Relaxed structures from a DFT study of these cases:
- a Si dangling bond (backed by two Si and one O) with B in place of the Si near the interface of SiO2 on Si(001)
- a Si dangling bond (backed by two Si and one O) near the interface of SiO2 on Si(001)

They can include metastable forms and reference structures, such as a clean host or a free molecule. Learned potentials proposed many of the starting structures, and made any amorphous part.

A periodic cell (BH5O86Si165, charge +2), relaxed in r2SCAN:
257
Lattice="12.1738 0 0 0 12.1738 0 -0.3008 0.1299 29.8115" pbc="T T T"
O 0.968 8.319 0.016
O 5.972 6.063 0.111
Si 9.373 11.247 0.095
O 3.817 1.389 0.232
Si 2.464 8.944 0.387
Si 2.264 0.932 0.526
O 10.419 10.074 0.477
Si 4.478 5.551 0.619
Si 11.724 7.668 0.622
Si 7.123 10.568 0.613
Si 5.3 1.924 0.69
Si 11.905 3.91 0.724
Si 7.463 6.616 0.661
Si 9.554 3.279 0.887
O 9.896 0.29 1.016
Si 2.326 10.982 1.694
Si 3.522 7.338 1.836
Si 6.121 0.072 1.925
Si 7.203 8.591 1.928
Si 10.903 9.428 1.923
Si 1.11 2.439 1.956
Si 8.413 4.962 2.034
Si 12.103 5.863 2
Si 4.819 3.738 2.076
Si 9.664 1.384 2.212
Si 4.181 11.555 3.144
Si 5.331 8.005 3.239
Si 0.517 10.406 3.16
Si 2.922 3.132 3.314
Si 1.767 6.637 3.26
Si 9.039 9.082 3.328
Si 7.809 0.678 3.433
Si 6.645 4.278 3.41
Si 10.245 5.545 3.391
Si 11.578 1.779 3.451
Si 3.555 1.212 4.574
Si 1.129 8.546 4.559
Si 4.755 9.798 4.638
Si 10.877 3.671 4.709
Si 2.36 4.906 4.734
Si 5.99 6.171 4.652
Si 8.447 10.953 4.678
Si -0.046 12.103 4.727
Si 7.21 2.471 4.792
Si 9.649 7.336 4.768
Si 1.781 0.601 6.02
Si 5.337 1.831 6.029
Si 4.202 5.518 6.044
Si 11.521 7.963 6.024
Si 2.935 9.152 5.982
Si 6.597 10.361 6.015
Si 9.063 3.064 6.087
Si 0.521 4.298 6.059
Si 7.801 6.726 6.066
Si 10.263 11.551 6.051
Si 9.67 1.222 7.411
Si 1.146 2.442 7.382
Si 4.777 3.667 7.397
Si 8.427 4.894 7.425
Si 12.097 6.129 7.404
Si 3.566 7.343 7.39
Si 7.202 8.553 7.419
Si 10.881 9.75 7.426
Si 2.362 10.961 7.393
Si 5.99 12.189 7.389
Si 7.82 0.631 8.744
Si 11.493 1.849 8.753
Si 2.961 3.064 8.753
Si 6.603 4.263 8.769
Si 10.27 5.509 8.758
Si 1.756 6.709 8.757
Si 5.389 7.928 8.777
Si 9.041 9.139 8.777
Si 0.53 10.387 8.764
Si 4.172 11.572 8.758
Si -0.072 0.045 10.126
Si 3.572 1.238 10.117
Si 7.229 2.45 10.128
Si 10.896 3.682 10.118
Si 2.367 4.879 10.127
Si 5.985 6.084 10.143
Si 9.632 7.296 10.135
Si 1.127 8.537 10.092
Si 4.785 9.762 10.124
Si 8.437 10.991 10.109
Si 1.743 0.656 11.493
Si 5.399 1.837 11.475
Si 9.061 3.091 11.472
Si 0.566 4.249 11.492
Si 4.175 5.476 11.529
Si 7.818 6.673 11.519
Si 11.482 7.91 11.453
Si 2.945 9.125 11.451
Si 6.606 10.398 11.474
Si 10.256 11.622 11.464
Si 9.677 1.291 12.832
Si -0.032 6.089 12.804
Si 7.177 8.546 12.789
Si 10.84 9.751 12.753
Si 2.347 10.959 12.768
Si 1.174 2.456 12.927
Si 4.8 3.628 12.877
Si 8.436 4.851 12.918
Si 3.541 7.333 12.851
Si 6.015 12.217 12.862
Si 8.99 9.207 14.119
Si 0.501 10.327 14.087
Si 4.14 11.548 14.148
Si 7.854 0.735 14.203
Si 11.475 1.865 14.248
Si 10.36 5.484 14.18
Si 1.747 6.674 14.249
Si 5.373 7.976 14.189
Si 3.039 2.999 14.313
Si 6.583 4.218 14.299
Si 9.709 7.381 15.391
Si 5.974 6.157 15.505
Si 1.085 8.542 15.525
Si 8.476 11.083 15.499
Si 11.97 12.094 15.474
Si 3.557 1.079 15.647
Si 10.92 3.702 15.649
Si 2.502 4.886 15.625
Si 4.805 9.796 15.565
Si 7.147 2.388 15.775
B 10.39 11.052 16.263
Si 7.948 6.602 16.674
Si 1.712 0.081 16.832
Si 11.259 8.443 16.828
Si 2.844 9.359 16.845
Si 6.494 10.938 16.813
Si 8.893 3.561 16.915
Si 5.524 1.044 17.017
Si 0.664 4.349 16.955
Si 4.309 5.566 17.043
O 10.71 9.988 17.018
O 8.295 5.076 17.137
O 2.294 10.81 17.345
O 0.355 5.82 17.591
H 4.798 4.331 17.727
O 7.868 7.654 17.91
O 1.224 0.788 18.208
O 1.027 3.382 18.215
O 3.075 8.416 18.169
O 6.886 10.169 18.214
O 9.267 3.135 18.447
O 11.318 7.913 18.362
Si 4.149 7.296 18.68
Si 11.69 6.409 18.847
Si 7.039 8.68 18.845
O 10.352 5.535 19.014
O 5.549 8.067 18.957
Si 1.569 2.111 19.061
Si 4.591 1.347 19.223
O 3.183 2.195 19.218
Si 9.685 4.191 19.623
O 4.306 12.021 19.806
O 5.6 2.148 20.201
O 0.429 6.422 20.155
O 3.711 6.726 20.151
O 7.844 8.81 20.23
O 8.397 4.649 20.448
O 0.789 1.995 20.469
O 10.8 3.473 20.506
H 2.114 11.012 20.592
O 6.062 5.727 20.796
O 10.572 0.913 21.112
O 7.981 1.476 21.058
O 8.724 11.156 21.124
Si 3.444 11.391 21.062
Si 11.533 2.224 21.195
H 2.411 8.033 21.155
Si 4.704 6.361 21.408
Si 6.541 2.038 21.517
Si 7.26 4.934 21.537
Si 9.101 0.461 21.637
Si 8.12 9.717 21.55
Si 0.536 6.977 21.672
O 4.189 10.095 21.68
O 1.713 8.071 21.816
O 6.72 3.525 22.128
O 11.305 7.666 22.051
O 3.338 0.357 22.208
O 5.069 7.71 22.206
O 3.999 5.247 22.333
O 6.709 9.851 22.312
O 9.182 9.052 22.548
O 5.854 1.078 22.637
O 0.771 5.686 22.621
Si 5.23 9.271 22.593
O 11.763 2.651 22.735
O 7.764 5.856 22.77
Si 4.329 1.14 23.211
O 3.886 2.687 23.172
O 9.95 4.571 23.196
Si 10.385 8.246 23.233
O 9.021 0.564 23.252
Si 3.865 4.233 23.588
Si 10.985 3.52 23.86
Si 8.947 5.658 23.858
O 9.739 7.039 24.11
Si 1.063 5.318 24.162
O 11.29 9.152 24.231
O 4.979 9.436 24.194
O 2.442 4.51 24.289
O 11.28 0.237 24.462
Si 9.835 0.946 24.586
O 4.241 0.453 24.684
O -0.107 4.346 24.732
O 5.033 4.506 24.684
O 10.09 2.53 24.768
O 1.13 6.68 25.015
O 1.688 12 24.963
O 4.8 7.051 25.133
O 8.378 5.114 25.261
Si 5.43 8.506 25.446
O 7.057 8.486 25.602
Si 0.209 12.161 25.602
Si 11.176 9.385 25.838
Si 3.079 12.281 25.756
O 9.037 0.445 25.88
Si 4.939 5.618 25.857
O 9.582 9.431 26.1
O -0.251 10.758 26.308
Si 1.108 7.382 26.465
O 2.254 8.526 26.5
O 0.301 1.323 26.564
O 11.857 8.142 26.646
Si 8.067 9.259 26.612
O 2.903 1.4 26.731
Si 7.74 5.066 26.732
O 3.302 11.014 26.735
O 3.671 5.255 26.773
O 6.271 5.735 26.758
O 7.445 10.742 26.827
O 4.815 8.977 26.877
O 7.457 3.54 27.175
Si 3.32 9.483 27.24
Si 8.27 12.088 27.171
Si 1.547 1.936 27.44
O 1.734 3.555 27.617
O 1.372 6.215 27.584
O 7.261 1.019 27.771
Si 2.461 5.012 27.797
O 8.726 5.855 27.761
O 8.168 8.464 28.02
O 9.328 11.729 28.349
Si 7.282 2.507 28.389
Si 8.734 7.14 28.772
O 3.018 9.382 28.841
O 1.268 1.224 28.882
H -0.152 4.279 29.133
O 5.893 2.614 29.242
H 6.021 10.478 29.193
O 8.554 2.788 29.347
O 3.139 5.161 29.276
O 10.262 7.402 29.326

A periodic cell (BH5O86Si165), relaxed in r2SCAN:
257
Lattice="12.1738 0 0 0 12.1738 0 -0.3008 0.1299 29.8115" pbc="T T T"
O 0.974 8.323 0.004
O 5.98 6.067 0.105
Si 9.366 11.249 0.108
O 3.818 1.384 0.215
Si 2.469 8.947 0.407
Si 2.267 0.921 0.543
O 10.426 10.091 0.479
Si 4.489 5.551 0.639
Si 11.734 7.676 0.635
Si 7.122 10.563 0.63
Si 5.296 1.918 0.703
Si 11.916 3.907 0.735
Si 7.467 6.615 0.677
Si 9.568 3.283 0.894
O 9.883 0.307 1.007
Si 2.33 10.979 1.684
Si 3.526 7.338 1.828
Si 6.121 0.076 1.928
Si 7.211 8.587 1.936
Si 10.915 9.431 1.924
Si 1.123 2.432 1.953
Si 8.422 4.963 2.039
Si 12.109 5.867 1.986
Si 4.827 3.734 2.072
Si 9.669 1.392 2.219
Si 5.333 8.006 3.245
Si 0.522 10.414 3.168
Si 4.181 11.556 3.151
Si 2.926 3.138 3.32
Si 1.772 6.638 3.264
Si 9.049 9.09 3.334
Si 7.813 0.685 3.437
Si 6.65 4.281 3.413
Si 10.256 5.551 3.391
Si 11.588 1.779 3.451
Si 1.132 8.546 4.548
Si 3.553 1.217 4.567
Si 6.001 6.176 4.647
Si 4.758 9.8 4.635
Si 10.885 3.675 4.698
Si 2.372 4.915 4.728
Si 8.449 10.958 4.674
Si -0.041 12.107 4.727
Si 7.212 2.478 4.791
Si 9.66 7.34 4.764
Si 1.787 0.606 6.023
Si 5.339 1.832 6.026
Si 4.21 5.526 6.044
Si 11.53 7.968 6.026
Si 2.936 9.152 5.981
Si 6.601 10.365 6.017
Si 9.072 3.068 6.083
Si 0.529 4.301 6.054
Si 7.809 6.732 6.065
Si 10.268 11.554 6.052
Si 9.676 1.225 7.404
Si 1.152 2.451 7.377
Si 4.784 3.674 7.388
Si 8.436 4.898 7.418
Si -0.066 6.131 7.398
Si 3.573 7.348 7.387
Si 7.211 8.556 7.415
Si 10.885 9.753 7.425
Si 2.364 10.964 7.388
Si 5.992 12.191 7.385
Si 7.828 0.634 8.741
Si 11.501 1.852 8.75
Si 2.967 3.073 8.751
Si 6.607 4.268 8.765
Si 10.277 5.516 8.755
Si 1.76 6.716 8.758
Si 5.395 7.936 8.775
Si 9.048 9.142 8.779
Si 0.537 10.39 8.764
Si 4.178 11.572 8.756
Si -0.068 0.049 10.126
Si 3.574 1.243 10.107
Si 7.235 2.453 10.122
Si 10.902 3.687 10.114
Si 2.375 4.888 10.128
Si 5.993 6.089 10.139
Si 9.641 7.3 10.14
Si 1.131 8.543 10.096
Si 4.791 9.764 10.124
Si 8.441 10.994 10.109
Si 2.954 9.131 11.448
Si 1.754 0.66 11.491
Si 5.404 1.838 11.47
Si 9.065 3.095 11.47
Si 0.569 4.258 11.492
Si 4.178 5.487 11.529
Si 7.82 6.678 11.517
Si 11.486 7.918 11.459
Si 6.614 10.397 11.472
Si 10.265 11.621 11.466
Si 9.682 1.294 12.831
Si -0.028 6.094 12.814
Si 7.189 8.55 12.797
Si 10.844 9.756 12.771
Si 2.35 10.961 12.77
Si 1.176 2.461 12.924
Si 4.806 3.632 12.869
Si 8.443 4.856 12.919
Si 3.544 7.343 12.858
Si 6.018 12.218 12.859
Si 8.993 9.206 14.123
Si 0.516 10.331 14.085
Si 4.15 11.55 14.145
Si 7.859 0.731 14.199
Si 10.357 5.492 14.18
Si 1.749 6.687 14.249
Si 5.377 7.982 14.182
Si 11.483 1.861 14.25
Si 3.044 3.004 14.307
Si 6.582 4.223 14.294
Si 9.716 7.386 15.412
Si 5.981 6.165 15.504
Si 1.091 8.551 15.543
Si 8.488 11.091 15.511
Si 11.972 12.088 15.482
Si 3.558 1.083 15.643
Si 10.921 3.704 15.644
Si 2.501 4.891 15.621
Si 4.811 9.798 15.572
Si 7.153 2.39 15.766
B 10.393 11.059 16.276
Si 7.949 6.599 16.664
Si 1.719 0.08 16.825
Si 11.269 8.452 16.823
Si 2.854 9.367 16.838
Si 6.503 10.933 16.805
Si 8.894 3.563 16.906
Si 0.666 4.347 16.943
Si 5.53 1.04 17.005
Si 4.308 5.574 17.031
O 10.704 9.991 17.04
O 8.295 5.074 17.152
O 2.308 10.818 17.357
O 0.361 5.813 17.597
H 4.798 4.351 17.738
O 7.863 7.643 17.917
O 1.232 0.784 18.211
O 1.031 3.383 18.214
O 3.081 8.431 18.179
O 6.886 10.168 18.218
O 9.268 3.134 18.446
O 11.331 7.917 18.366
Si 4.15 7.301 18.669
Si 11.691 6.412 18.838
Si 7.039 8.677 18.839
O 10.352 5.541 19.02
O 5.55 8.066 18.982
Si 1.574 2.111 19.051
Si 4.599 1.35 19.205
O 3.187 2.194 19.229
Si 9.683 4.193 19.612
O 4.321 12.027 19.812
O 3.711 6.722 20.144
O 5.603 2.151 20.198
O 0.421 6.411 20.158
O 7.847 8.81 20.23
O 0.789 2 20.465
O 10.792 3.476 20.508
O 8.4 4.647 20.454
H 2.125 11.013 20.588
O 6.066 5.729 20.801
O 10.575 0.914 21.115
O 7.982 1.476 21.066
H 2.403 8.017 21.129
O 8.728 11.156 21.129
Si 3.453 11.398 21.056
Si 11.535 2.229 21.188
Si 4.702 6.365 21.398
Si 6.538 2.039 21.513
Si 7.262 4.934 21.538
Si 8.123 9.714 21.545
Si 9.105 0.462 21.64
Si 0.535 6.971 21.667
O 4.197 10.106 21.688
O 1.717 8.062 21.802
O 6.72 3.524 22.129
O 11.309 7.666 22.06
O 3.334 0.361 22.208
O 5.065 7.712 22.204
O 4.001 5.25 22.329
O 6.715 9.847 22.316
O 9.187 9.053 22.547
O 5.852 1.079 22.635
O 0.771 5.687 22.625
Si 5.233 9.272 22.593
O 11.766 2.655 22.731
O 7.764 5.851 22.776
Si 4.327 1.141 23.21
O 3.889 2.69 23.174
O 9.952 4.573 23.203
Si 10.386 8.246 23.237
O 9.028 0.56 23.256
Si 3.869 4.237 23.585
Si 10.989 3.519 23.859
Si 8.946 5.656 23.867
O 9.737 7.04 24.112
Si 1.067 5.32 24.165
O 11.289 9.153 24.236
O 4.984 9.436 24.194
O 2.445 4.511 24.285
O 11.291 0.239 24.464
Si 9.843 0.942 24.591
O 4.241 0.453 24.681
O -0.103 4.344 24.732
O 5.037 4.511 24.681
O 10.095 2.528 24.767
O 1.133 6.682 25.018
O 1.692 11.994 24.965
O 4.802 7.053 25.127
O 8.381 5.112 25.27
Si 5.434 8.506 25.449
O 7.061 8.489 25.602
Si 0.216 12.162 25.61
Si 11.177 9.383 25.846
Si 3.083 12.276 25.76
O 9.05 0.44 25.884
Si 4.941 5.621 25.858
O 9.584 9.427 26.103
O -0.25 10.758 26.31
Si 1.116 7.379 26.474
O 2.261 8.524 26.5
O 0.311 1.323 26.566
O 11.863 8.139 26.645
Si 8.067 9.261 26.621
O 2.908 1.395 26.731
Si 7.743 5.074 26.747
O 3.311 11.006 26.729
O 3.67 5.254 26.765
O 6.274 5.746 26.752
O 7.447 10.747 26.816
O 4.819 8.973 26.878
O 7.451 3.551 27.186
Si 8.272 12.091 27.178
Si 3.324 9.479 27.254
Si 1.556 1.929 27.458
O 1.748 3.549 27.617
O 1.378 6.207 27.582
O 7.267 1.032 27.756
Si 2.472 5.008 27.81
O 8.728 5.872 27.761
O 8.164 8.467 28.024
Si 7.284 2.512 28.404
O 9.323 11.725 28.353
Si 8.738 7.149 28.793
O 3.022 9.381 28.844
O 1.273 1.209 28.885
H -0.155 4.273 29.138
O 5.894 2.607 29.246
H 6.031 10.475 29.201
O 8.563 2.792 29.347
O 3.157 5.16 29.274
O 10.269 7.421 29.323

A periodic cell (BH5O86Si165), relaxed in HSE06:
257
Lattice="12.1738 0 0 0 12.1738 0 -0.3008 0.1299 29.8115" pbc="T T T"
O 0.966 8.325 0.031
O 5.978 6.076 0.13
Si 9.367 11.259 0.126
O 3.819 1.371 0.249
Si 2.46 8.95 0.417
O 10.431 10.114 0.511
Si 2.267 0.919 0.567
Si 4.487 5.556 0.644
Si 5.297 1.91 0.72
Si 7.463 6.62 0.697
Si 11.723 7.682 0.653
Si 7.127 10.565 0.653
Si 11.908 3.908 0.767
Si 9.562 3.293 0.926
O 9.862 0.329 1.014
Si 2.326 10.977 1.703
Si 3.52 7.339 1.835
Si 6.118 0.071 1.949
Si 10.911 9.436 1.944
Si 1.118 2.43 1.973
Si 12.101 5.872 2.005
Si 7.207 8.59 1.956
Si 4.822 3.735 2.075
Si 8.416 4.972 2.062
Si 9.659 1.397 2.237
Si 0.521 10.411 3.185
Si 4.176 11.552 3.164
Si 2.924 3.139 3.328
Si 1.769 6.639 3.273
Si 5.325 8.006 3.254
Si 9.044 9.089 3.35
Si 6.64 4.281 3.422
Si 10.251 5.554 3.408
Si 7.807 0.683 3.454
Si 11.583 1.773 3.463
Si 3.548 1.216 4.571
Si 1.129 8.543 4.558
Si 4.752 9.797 4.644
Si 10.879 3.672 4.702
Si 2.367 4.914 4.733
Si 5.992 6.175 4.651
Si 8.443 10.955 4.686
Si -0.048 12.103 4.738
Si 7.204 2.479 4.799
Si 9.655 7.341 4.778
Si 1.782 0.605 6.025
Si 5.331 1.828 6.029
Si 4.204 5.525 6.047
Si 11.526 7.966 6.032
Si 2.931 9.149 5.987
Si 6.594 10.361 6.022
Si 9.066 3.067 6.084
Si 0.523 4.298 6.054
Si 7.8 6.73 6.068
Si 10.261 11.55 6.059
Si 9.668 1.224 7.403
Si 1.145 2.448 7.375
Si 4.776 3.671 7.386
Si 8.429 4.895 7.417
Si -0.072 6.126 7.396
Si 3.566 7.344 7.388
Si 7.203 8.552 7.416
Si 10.879 9.749 7.427
Si 2.357 10.961 7.387
Si 5.984 12.188 7.384
Si 7.82 0.63 8.735
Si 11.494 1.85 8.744
Si 2.96 3.07 8.745
Si 10.27 5.512 8.749
Si 6.6 4.263 8.758
Si 1.752 6.71 8.753
Si 5.388 7.931 8.772
Si 9.041 9.136 8.775
Si 0.53 10.389 8.761
Si 4.17 11.569 8.751
Si -0.076 0.048 10.117
Si 3.567 1.24 10.099
Si 7.228 2.449 10.113
Si 10.895 3.683 10.105
Si 2.368 4.882 10.119
Si 5.985 6.083 10.131
Si 9.633 7.294 10.131
Si 1.122 8.538 10.086
Si 4.784 9.761 10.114
Si 8.434 10.99 10.1
Si 11.478 7.913 11.445
Si 2.946 9.126 11.432
Si 1.745 0.658 11.478
Si 5.397 1.835 11.458
Si 9.058 3.091 11.457
Si 0.562 4.251 11.479
Si 4.17 5.481 11.517
Si 7.812 6.669 11.504
Si 6.606 10.395 11.458
Si 10.257 11.619 11.453
Si 2.341 10.956 12.748
Si 9.673 1.29 12.816
Si -0.036 6.088 12.795
Si 3.535 7.338 12.839
Si 7.181 8.545 12.773
Si 10.837 9.753 12.751
Si 6.012 12.215 12.842
Si 1.168 2.456 12.911
Si 4.796 3.627 12.855
Si 8.434 4.847 12.904
Si 8.984 9.204 14.095
Si 0.51 10.325 14.061
Si 4.141 11.549 14.117
Si 7.85 0.73 14.182
Si 11.475 1.855 14.233
Si 10.35 5.484 14.157
Si 1.74 6.682 14.225
Si 5.37 7.978 14.154
Si 3.034 3.001 14.292
Si 6.572 4.215 14.277
Si 9.707 7.383 15.376
Si 5.973 6.162 15.477
Si 1.086 8.546 15.516
Si 4.803 9.797 15.535
Si 8.482 11.085 15.482
Si 11.966 12.078 15.456
Si 3.548 1.073 15.617
Si 10.912 3.698 15.622
Si 2.49 4.892 15.6
Si 7.139 2.384 15.75
B 10.386 11.047 16.247
Si 7.942 6.601 16.63
Si 11.261 8.444 16.786
Si 2.853 9.36 16.805
Si 6.494 10.929 16.766
Si 1.712 12.24 16.799
Si 8.881 3.564 16.881
Si 0.658 4.337 16.923
Si 5.515 1.026 16.982
Si 4.303 5.568 17.001
O 10.695 9.979 17.003
O 8.289 5.076 17.109
O 2.305 10.807 17.322
O 0.348 5.789 17.594
H 4.79 4.341 17.699
O 7.861 7.648 17.878
O 3.094 8.42 18.137
O 1.229 0.767 18.184
O 1.039 3.357 18.173
O 6.871 10.16 18.175
O 11.317 7.903 18.325
O 9.243 3.143 18.422
Si 4.157 7.294 18.639
Si 11.672 6.408 18.818
Si 7.038 8.677 18.802
O 5.557 8.052 18.949
Si 1.568 2.093 19.024
O 10.335 5.539 19.01
Si 4.585 1.32 19.195
O 3.18 2.172 19.21
Si 9.668 4.189 19.593
O 4.292 12.01 19.816
O 0.39 6.424 20.143
O 3.721 6.722 20.118
O 5.603 2.108 20.18
O 7.845 8.824 20.19
O 0.772 1.987 20.43
O 10.778 3.455 20.471
O 8.398 4.641 20.451
H 2.102 11.005 20.618
O 6.075 5.738 20.796
O 10.564 0.905 21.108
O 7.971 1.454 21.083
H 2.397 8.009 21.086
O 8.726 11.148 21.135
Si 3.435 11.392 21.073
Si 11.524 2.219 21.16
Si 4.702 6.363 21.377
Si 6.524 2.02 21.504
Si 7.257 4.921 21.529
Si 8.112 9.704 21.521
Si 9.102 0.45 21.648
Si 0.522 6.999 21.642
O 1.7 8.093 21.741
O 4.182 10.106 21.706
O 6.699 3.513 22.095
O 11.306 7.694 22.052
O 3.326 0.359 22.218
O 5.041 7.705 22.197
O 4.003 5.237 22.294
O 6.701 9.827 22.283
O 9.162 9.031 22.524
O 5.835 1.083 22.64
O 0.776 5.725 22.607
Si 5.224 9.261 22.59
O 11.758 2.657 22.698
O 7.752 5.815 22.785
Si 4.315 1.145 23.217
O 3.877 2.692 23.176
O 9.947 4.564 23.2
Si 10.366 8.245 23.225
O 9.043 0.549 23.263
Si 3.866 4.244 23.561
Si 10.995 3.515 23.836
Si 8.941 5.641 23.866
Si 1.068 5.337 24.139
O 9.725 7.03 24.087
O 11.25 9.155 24.235
O 5 9.421 24.192
O 2.446 4.534 24.253
O 11.299 0.242 24.48
Si 9.852 0.941 24.596
O 4.228 0.465 24.691
O -0.092 4.346 24.692
O 5.031 4.528 24.653
O 10.112 2.526 24.753
O 1.135 6.684 25.01
O 1.689 11.995 24.982
O 4.797 7.057 25.154
O 8.398 5.11 25.282
Si 5.43 8.509 25.463
O 7.052 8.5 25.633
Si 0.215 12.155 25.627
Si 11.167 9.373 25.845
Si 3.078 12.281 25.773
O 9.06 0.451 25.894
Si 4.938 5.612 25.851
O 9.581 9.411 26.128
O -0.256 10.745 26.306
Si 1.119 7.374 26.466
O 2.256 8.523 26.507
O 0.313 1.304 26.596
O 11.866 8.131 26.63
Si 8.065 9.268 26.645
O 2.904 1.393 26.749
O 6.274 5.727 26.736
O 3.3 11.008 26.737
Si 7.748 5.074 26.752
O 3.677 5.218 26.758
O 7.462 10.76 26.829
O 4.805 8.986 26.882
O 7.461 3.558 27.21
Si 8.288 12.102 27.191
Si 3.311 9.483 27.262
Si 1.556 1.923 27.48
O 1.747 3.544 27.635
O 1.391 6.198 27.564
O 7.29 1.045 27.77
Si 2.48 5 27.808
O 8.714 5.889 27.768
O 8.156 8.478 28.049
Si 7.291 2.519 28.425
O 9.326 11.728 28.371
Si 8.73 7.157 28.808
O 1.279 1.213 28.909
O 3.003 9.386 28.85
H -0.17 4.27 29.168
H 6.035 10.478 29.226
O 5.898 2.589 29.263
O 3.166 5.175 29.267
O 10.256 7.426 29.345
O 8.556 2.819 29.376
